Calculated properties

MoRh2 (Immm) was studied in r2SCAN+rVV10, where its V/N equals 14.1 Å^3/atom. Within r²SCAN, Cr2MoIr6Zn3 (Cmmm) is found to have a V/N of 13.6 Å^3/atom. Within PET-OMAD-S (machine-learned potential), InCuSb2 (Cmmm) is found to have a V/N of 24.1 Å^3/atom. HgCd3O4 (Pmmm) (-1.5% uniaxial strain along [010]) was studied in PET-OMat-S (machine-learned potential), where its V/N equals 14.0 Å^3/atom. Ag3Al2GaSe6 (P31m) was studied in r²SCAN, where its V/N equals 21.6 Å^3/atom. PbCdTe2 (P3m1) was studied in vdW-DF3-opt1, where its V/N equals 33.2 Å^3/atom. Within LDA, MgScAu2 (Fm-3m) is found to have a V/N of 17.5 Å^3/atom. Within r²SCAN, CoNi2Cu3Zn3Al3 (Cmm2) is found to have a V/N of 12.1 Å^3/atom.